PdNiSi2 (Pmn21), (010) surface, 10.7 Å film / DFT (PBEsol) / DOS within ~0.2 eV of EF 0.336 states/eV per atom
HfSnS2Se2 (P3m1), Sb substituting for S (next to 3 Hf), 1 in 8 / DFT (PBEsol) (remark: doubtful: it includes the strain energy of another functional's geometry) / substitution energy E_sub 2.97 eV